Computed values

- LaNi4Ag in F-43m, #216, on the lattice of LaPt4Ag: r2SCAN density of states within about 0.2 eV of the Fermi energy 1.047 states/eV per atom, near-E_F spin polarization -77.32 %, c11 49.17 GPa, c12 7.38 GPa, c44 -15.44 GPa, largest local spin magnetic moment μ_spin 0.525 Bohr magnetons